Calculations on TiSe5 [Cmcm, #63] with r²SCAN+rVV10 yield a density ρ of 5.02 g/cm3, an E_hull (compound itself excluded from the hull) of 5 meV/atom, an E_coh per atom of 3.71 eV per atom and a density of states at the Fermi level of 0.01 per eV per atom.
With derived from HSE06, and from the study of doping limits (r²SCAN+rVV10, against HSE06's band edges), we obtain for ordered CdTe0.25S0.75 [R3m, #160] an energy span from the hole-doping limit to the electron-doping limit of 1.93 eV.
With HSE06 hybrid DFT, we obtain for CdZn2Se3 [Cc, #9] a theoretical Eg^dir of 2.07 eV and a theoretical band gap including spin-orbit coupling of 1.93 eV.
Calculations on double perovskite Pb2MgTeO6 [Fm-3m, #225] with HSE06 hybrid DFT yield a theoretical band gap Eg of 4.22 eV.
With GGA-PBEsol, we obtain for Sc3SbSe2 [C2/c, #15] a density ρ of 5.41 g/cm3, an E_hull (compound itself excluded from the hull) of 37 meV/atom and a density of states at the Fermi level of 0.50 per eV per atom.
With r2SCAN meta-GGA, we obtain for Ru3Ir5 [I-4m2, #119] a theoretical band gap Eg of 0.00 eV.
Calculations on the (10-10) facet of Ga3O3N [R-3m, #166] with r2SCAN meta-GGA yield a valence band maximum below the vacuum level of 7.01 eV.
Calculations on BaPd5 [P6/mmm, #191] with r2SCAN meta-GGA yield a volume per atom of 19.3 Å3/atom.
Calculations on Bi4Sb3Te [P-3m1, #164] with r²SCAN+rVV10 yield a modulus of rigidity (G) of 19 GPa and a modulus of elasticity in tension of 48 GPa.
Calculations on ScFe4Al8 [I4/mmm, #139] with r2SCAN meta-GGA yield a density ρ of 4.36 g/cm3, an E_hull (compound itself excluded from the hull) of -32 meV/atom, an E_coh per atom of 4.33 eV per atom and a density of states at the Fermi level of 0.45 per eV per atom.
With r2SCAN meta-GGA, we obtain for Ba3GeO5 [I4/mcm, #140] a volume per atom of 17.3 Å3/atom.
Calculations on the (001) facet of Ta3Nb2Ru [Imma, #74] with r2SCAN meta-GGA yield an E_vac − EF of 4.44 eV.